Formula; Symmetry; System; Theory; Remark; Result
monoclinic Ga3Al3NP5; Cm; uniaxial [010] strain of +1%; GFN1-xTB (tight binding); -; "energy relative to the unstrained cell 0.640 meV/atom; uniaxial stress, positive in tension 0.994 GPa"
orthorhombic dicalcium stannide; Pnma; [010], [100] shear strain component = +1.5%; DFT-PBE; -; "energy relative to the unstrained cell 0.602 meV/atom; shear stress 0.401 GPa"
orthorhombic titanium monosilicide; Cmmm; -0.5% biaxial strain parallel to (010); MACE-MPA-0 (machine-learned potential); -; "energy relative to the unstrained cell 0.404 meV/atom; mean in-plane stress, positive in tension -0.940 GPa"
W7Mo; C2/m; -2.4% biaxial strain in the (001) plane; DFT-r2SCAN; doubtful; energy relative to the unstrained cell 33.78 meV/atom